1. CHP5O3 (space group No. 9): DFT (LDA) formation energy per atom -0.72 eV/atom